Within DFT (r2SCAN), BaAlAsO [Cmcm] is found to have a total magnetic moment per atom of 0.0 Bohr magnetons per atom.